Computed values

HgCd7Se7Te (P3m1), substitutional gallium impurity at the cadmium site (Ga_{Cd}) (site 1 of 7), 1 out of 21
functional: hybrid DFT (HSE06)
remark: doubtful: it includes the strain energy of another functional's geometry
substitution energy: 1.0 eV

AgAlSe2O8 (C2/m)
functional: hybrid DFT (HSE06)
mean atomic volume: 14 Å³ per atom

Al3Fe4, film, in (001) orientation,, ≈10-Å-thick layer, film plane {100} in the underlying cubic frame, outermost Al exchanged for Si
functional: DFT (LDA)
WF: 4.6 eV

Al5Ni2TaTi2 (P4/mbm), (101) facet, 7.1 Å thick film
functional: AM05
density of states within about 0.2 eV of the Fermi energy: 0.831 states/eV per atom

Be2MgP2 (P-3m1), (11-20) facet, 10.9 Å thick film
functional: BLYP
electron affinity (EA): 3.4 eV

Pt3MnY2Si4 (P-4m2)
functional: PBEsol+DMFT
maximum long-time d-shell magnetic moment in the paramagnetic phase: 1.198 Bohr magnetons
maximum equal-time d-shell moment: 2.261 Bohr magnetons

Ni7Zr4Ge6 (Im-3m), neutral zirconium on the nickel site (Zr_{Ni}) (4-fold site), 34-atom simulation cell
functional: hybrid DFT (HSE06)
density of states within about 0.4 eV of the Fermi energy: 0.548 states/eV per atom

MgB4 (Pnma), substitutional iron impurity at the boron site (Fe_{B}) (6-fold site), 1 out of 32
functional: TM
remark: doubtful
total spin moment per cell: 0.013 Bohr magnetons
largest single-site spin moment (m_max): 0.008 Bohr magnetons